{"compound": "MgBeGe2P4", "space_group": "I-4", "system": "-3.6% biaxial strain in the (001) plane", "method": "PBEsol", "energy relative to the unstrained cell [meV/atom]": 20.10, "mean in-plane stress, positive in tension [GPa]": -4.795}
{"compound": "Ti6NbV2Zn3", "space_group": "Cmmm", "method": "SG4", "volume [Å³ per atom]": 15}
{"compound": "SrAuSi", "space_group": "No. 51", "method": "PET-OMAD-S (machine-learned potential)", "remark": "without LO-TO splitting", "highest zone-center phonon frequency [cm⁻¹]": 411}
{"compound": "TaRh2", "space_group": "Cmcm", "system": "-3.6% biaxial strain in the (010) plane, other dimensions held", "method": "PBEsol", "density of states within about 0.2 eV of the Fermi level [states/eV per atom]": 0.633, "energy relative to the unstrained cell [meV/atom]": 82.02, "mean in-plane stress, positive in tension [GPa]": -27.07}
{"compound": "Lu2N", "space_group": "No. 166", "system": "fixed Sc2N cell", "method": "r2SCAN", "resistivity at 300 K [μΩ cm]": 23}
{"compound": "ordered Zr0.5Ti0.5Ta5", "space_group": "No. 12", "method": "rev-vdW-DF2", "density of states within about 0.4 eV of the Fermi level [states/eV per atom]": 1.397}
{"compound": "Zn2ZrTi", "space_group": "P4mm", "method": "HSE06", "remark": "without LO-TO splitting", "highest zone-center phonon frequency [cm⁻¹]": 260}
{"compound": "RuPtAl2", "space_group": "P4/mmm", "method": "PBEsol", "volume [Å³ per atom]": 14}
{"compound": "AuNO2F6", "space_group": "No. 10", "system": "P = 0.5 GPa", "method": "HSE06+D3(BJ)", "calculated smallest direct gap [eV]": 4.386}
{"compound": "In2AlGaS2Te2", "space_group": "No. 6", "method": "vdW-DF3-opt1", "remark": "doubtful", "mean electron effective mass [electron masses]": 0.19}
{"compound": "LiTaN2", "space_group": "No. 166", "method": "PBEsol", "volume [Å³ per atom]": 10}
{"compound": "Rb2ZnBr4", "space_group": "No. 139", "method": "AM05", "remark": "without LO-TO splitting", "highest zone-center phonon frequency [cm⁻¹]": 171}